Calculated properties

Crystal	System	Theory	Remark	Oxygen-17 quadrupolar coupling C_Q [MHz]
amorphous In-Zn oxide (In:Zn = 1:1)	O atom (bonded to 2 In and 2 Zn at 1.89 to 2.21 Å), defect-free, quenched sample 2	LAK on r2SCAN geometries	such values missed their lab check; a learned potential made the glass	-2.03